When the point defect V_{Ni}⁰ (site 1 of 2) in tetragonal PtNi₂Ga (space group I4̄m2, #119) (vs. pure elements, 32 atoms/cell) is calculated with r2SCAN+rVV10, the energy of formation is 0.94 eV.
We ran LDA on the point defect V_{Ca}⁰ in cubic CaTcF₆ (space group Fm3̄m, #225) (supercell of 32 atoms) (remark: doubtful: the average over energy may be far from the value at the Fermi level itself, and can even change the other way) and found that its D(E) averaged from about 0.4 eV below to about 0.4 eV above EF is 1.029 states/eV per atom.
When a free-standing 2D crystal of rhombohedral SnZnSSe (space group R3m, #160) (1 monolayer) is calculated with rev-vdW-DF2 (remark: doubtful), the effective mass of electrons is 0.54 m0.
When orthorhombic NaFeF₃(100) (space group Pnma, #62) (8.5 Å thick film) is calculated with HISS, the ionization potential is 6.40 eV.
We ran HSE06 on a free-standing 2D crystal of Sb₂Te₃ and found that its CBM depth below vacuum is 4.26 eV.
We ran PET-OMat-S (machine-learned potential) on tetragonal Ti₄CoCu₃ (space group I4mm, #107) and found that its frequency of the lowest Γ-point optical mode (negative values denote imaginary frequencies) is 68.47 1/cm.
When trigonal Cs₂ThI₆(0001) (space group P3̄m1, #164) (6.8 Å thick film) is calculated with PBEsol, the ionization potential is 5.95 eV.
We ran PBEsol on La3PdPt3Ga4 (space group Imm2) and found that its D(E) averaged from about 0.4 eV below to about 0.4 eV above EF is 0.704 states/eV per atom, its Hill shear modulus is 24.78 GPa, its VRH-averaged elastic modulus E is 68.76 GPa, its maximum phonon frequency at Γ (simulation cell) is 224.4 1/cm, its mixing energy relative to La₃Pd₄Ga₄ and La₃Pt₄Ga₄ in the Immm structure is -16.34 meV per atom and its Poisson's ratio from the Hill-averaged bulk and shear moduli is 0.388.